## ordered GaSe0.5S0.5, Sb_Se in a sheet, on 1 of 8 sublattice sites
r2SCAN+D4 results
remark: doubtful: it includes the strain energy of another functional's geometry
substitution energy: 2.5 eV

## cubic ReSTe (space group No. 216), W_Re, on 1 of 16 sublattice sites
DFT-r2SCAN results
remark: doubtful
substitution energy: -0.6 eV

## In4TeSe2S (space group Pm), Sn substituting for In (site 4 of 8), 1 in 16
DFT (LDA) results
remark: doubtful: it includes the strain energy of another functional's geometry
substitution energy: 1.2 eV

## Y3ZrRh4 (space group P4/mmm), Hf substituting for Y (14-fold site), 1 in 12
PET-OMat-S (machine-learned potential) results
substitution energy: 0.1 eV

## tetragonal PbSe2 (space group No. 140), Hf_Pb, on 1 of 8 sublattice sites
DFT-PBEsol results
remark: doubtful
substitution energy: -1.5 eV

## A15 IrMo3, Ce_Mo, on 1 of 24 sublattice sites
mBEEF results
remark: doubtful: it includes the strain energy of another functional's geometry
substitution energy: 1.1 eV

## laitakarite (Bi4Se3) (space group R-3m), P substituting for Bi (3-fold site), 1 in 16
DFT (LDA) results
remark: doubtful: it includes the strain energy of another functional's geometry
substitution energy: 0.4 eV

## AgSbS (space group Pnma), O substituting for S, 1 in 8
r2SCAN+rVV10 results
substitution energy: -0.4 eV

## orthorhombic AlLa3O (space group No. 63), Y_La (15-fold site), on 1 of 18 sublattice sites
r2SCAN+rVV10 results
substitution energy: -0.3 eV

## monoclinic Al3Ga4N7 (space group No. 8), In_Ga (site 4 of 4), on 1 of 8 sublattice sites
DFT-PBEsol results
substitution energy: 1.6 eV

## tetragonal Si2Ti2V (space group No. 127), As_Si, on 1 of 12 sublattice sites
LAK results
remark: doubtful: it includes the strain energy of another functional's geometry
substitution energy: -0.1 eV

## cubic Al3Ti, Ge_Al, on 1 of 24 sublattice sites
r2SCAN+rVV10 results
remark: doubtful: it includes the strain energy of another functional's geometry
substitution energy: 0.6 eV

## Ta4WRu3 (space group I4/mmm), Nb substituting for Ta, 1 in 16
DFT-HSE06 results
substitution energy: 0.3 eV

## In3Ga2N5 (space group I-4m2), O substituting for N (next to 4 Ga), 1 in 25
AM05 results
remark: doubtful: it includes the strain energy of another functional's geometry
substitution energy: -1.9 eV

## MgCd3Te4 (space group Amm2), As substituting for Te (next to 2 Cd and 2 Mg), 1 in 16
r2SCAN+SOC results
remark: doubtful: it includes the strain energy of another functional's geometry
substitution energy: 1.7 eV

## epsilon-Co3N, P_N, on 1 of 6 sublattice sites
DFT-PBEsol results
substitution energy: 0.5 eV

## In3Al2PSb4 (space group R3m), Sn substituting for Sb (site 2 of 4), 1 in 16
DFT-PBEsol results
substitution energy: 0.6 eV

## orthorhombic Cu3Ni13 (space group No. 38), Li_Ni (site 2 of 7), on 1 of 26 sublattice sites
DFT-PBEsol results
substitution energy: 0.1 eV

## orthorhombic MoNbTaW (space group No. 35), Zr_Ta, on 1 of 9 sublattice sites
SCAN+rVV10 results
remark: doubtful: it includes the strain energy of another functional's geometry
substitution energy: 0.8 eV

## tetragonal B2Hf3Ir5 (space group No. 127), Fe_Ir (4-fold site), on 1 of 20 sublattice sites
DFT-PBEsol results
remark: doubtful
substitution energy: 0.0 eV

## trigonal Al3Ga3P5Sb (space group No. 156), Si_Al (site 1 of 3), on 1 of 9 sublattice sites
DFT-r2SCAN results
substitution energy: 2.1 eV

## monoclinic MoS5Te3W3 (space group No. 6), As_S (site 4 of 5), on 1 of 10 sublattice sites
MACE-MPA-0+D3(BJ) (machine-learned potential) results
substitution energy: 1.4 eV

## rhombohedral AgBS2 (space group No. 161), Sb_S (4-fold site), on 1 of 12 sublattice sites
DFT-r2SCAN results
substitution energy: 2.4 eV

## stannite Cu2HgS4Sn, Se_Sn, on 1 of 5 sublattice sites
r2SCAN+SOC results
substitution energy: 2.7 eV